Formula & Space group & Functional & Volume [Å³ per atom] \\
\hline
HoPt2Si2 & P4/nmm & r²SCAN & 17.0 \\
tetragonal CoO$_6$TaW & P4$_2$nm, No. 102 & r2SCAN+U & 11.3 \\